Simulation summary

monoclinic YAlN2 (space group C2/m, #12) by GGA-PBEsol => mean electron effective mass 0.38 m_e
orthorhombic ordered Sn0.5Ge0.5O2 (space group Pmn21, #31), -2% axial strain in the [100] direction by GGA-PBEsol => mean electron effective mass 0.20 m_e
Sc2SSeTe, sheet by GGA-PBE => mean electron effective mass 0.86 m_e
BaSrHf2O6 (space group Imm2), on the lattice of BaSrTi2O6 by BLYP => mean electron effective mass 0.60 m_e
monoclinic GeSi2N4 (space group Pm, #6), -1.5% axial strain in the [100] direction by GFN1-xTB (tight binding) => mean electron effective mass 0.89 m_e
bronze-phase TiO2 by GGA-PBE => mean electron effective mass 1.95 m_e; vs observed: TiO2 (anatase, I41/amd): electron mass 1 m_e (approximate)
monoclinic ordered Ge0.2Si0.8C (space group Cm, #8) by GGA-PBE (remark: doubtful) => mean electron effective mass 0.30 m_e
trigonal ordered PbZnS1.5Se0.5 (space group P3m1, #156) by GGA-PBEsol => mean electron effective mass 0.70 m_e
15R-ZnS (space group R3m, #160), [1-100], [0001] shear strain component = +1.12% by GGA-PBEsol => mean electron effective mass 0.17 m_e; vs observed: unstrained ZnS (phase not stated): electron mass 0.28 m_e (at Γ)
trigonal ordered Cd0.5Zn0.5S0.5Se0.5 (space group P3m1, #156), +1.2% axial strain in the [0001] direction by LDA => mean electron effective mass 0.08 m_e
orthorhombic TiGeO4 (space group Pmmm, #47) by GGA-PBE => mean electron effective mass 0.48 m_e
tetragonal Sr2TiSnO6 (space group I4/m, #87) by optB88-vdW => mean electron effective mass 0.52 m_e
tetragonal LiCuCl2 (space group P4/mmm, #123) by r2SCAN+rVV10 => mean electron effective mass 0.31 m_e
ZnSnPb2O4 (space group I4mm) by GGA-PBE (remark: doubtful) => mean electron effective mass 0.48 m_e
rhombohedral Li2NbBiO6 (space group R3, #146) by LAK => mean electron effective mass 0.70 m_e
NaCl-type CsCl by r²SCAN => mean electron effective mass 0.42 m_e
GaAl2BN4 (space group Pm) by r²SCAN => mean electron effective mass 0.32 m_e
rhombohedral ordered LiTa0.5Nb0.5O3 (space group R-3, #148), ε_biax = +2% in the (0001) plane by GGA-PBE => mean electron effective mass 0.61 m_e
tetragonal LaYAl2O6 (space group I-42m, #121), ε_biax = +2.4% in the (001) plane by GGA-PBE => mean electron effective mass 0.69 m_e
ordered WTe0.5Se1.5, ultrathin sheet by optB88-vdW => mean electron effective mass 0.40 m_e
In3AlP2As2 (space group Cm), +1.5% biaxial strain in the (100) plane by LDA => mean electron effective mass 0.04 m_e
CsAuSe (space group Cmcm), +2.25% biaxial strain in the (001) plane by r²SCAN => mean electron effective mass 0.38 m_e
3R-MoS2 (space group R3m, #160), +0.8% axial strain in the [11-20] direction by PBE+D3(BJ) (remark: doubtful) => mean electron effective mass 0.64 m_e; vs observed: MoS2 (P63/mmc): electron mass 0.85 m_e (approximate, electron-doped surface layer, density of order 1e13 cm-2, ARPES)
monoclinic ordered YTa0.5Nb0.5O4 (space group C2, #5), ε_biax = -1.5% in the (100) plane by LDA (remark: doubtful) => mean electron effective mass 1.96 m_e